First-principles data

1. reaction Ru(tmm)(CO)3(g) + 4 HCOOH(g) → Ru(s) + 11 CO(g) + 7 H2(g), tmm: trimethylenemethane: RPBE//rev-vdW-DF2 (remark: this method missed its lab check, putting depositions too far uphill) reaction energy (electronic) 10.56 eV, reaction free energy at 200 °C with each gas at 1 bar -0.01 eV, reaction free energy at 300 °C with each gas at 1 bar -1.80 eV, reaction free energy at 400 °C with each gas at 1 bar -3.61 eV
2. reaction MoHCp(CO)3(g) + 1/4 CH3CH2OH(g) → Mo(s) + 13/8 CH2CHCCH(g) + 1/4 CH3CHO(g) + 3/2 CO2(g): optB88-vdW//rev-vdW-DF2 (remark: this method missed its lab check, putting depositions too far uphill) reaction energy (electronic) 3.01 eV, reaction free energy at 200 °C with each gas at 1 bar 1.29 eV, reaction free energy at 300 °C with each gas at 1 bar 0.95 eV, reaction free energy at 400 °C with each gas at 1 bar 0.60 eV
3. the reaction RhCp(CO)2(g) + 23/6 O3(g) → Rh(s) + 2/3 CpH(g) + 5/3 CO2(g) + 2 CO(g) + 23/6 O2(g) + 1/2 H2O(g): r2SCAN+rVV10//rev-vdW-DF2 (remark: this method missed its lab check, putting depositions too far uphill) reaction energy (electronic) -13.36 eV, reaction free energy at 200 °C with each gas at 1 bar -15.99 eV, reaction free energy at 300 °C with each gas at 1 bar -16.53 eV, reaction free energy at 400 °C with each gas at 1 bar -17.06 eV